DFT results

According to MACE-MPA-0 (machine-learned potential), ordered CuIn<sub>0.5</sub>Ga<sub>0.5</sub>O<sub>2</sub> (space group P-3m1, no. 164) (pressure: 3 GPa) (remark: without LO-TO splitting) has a highest zone-center phonon of 679 cm-1.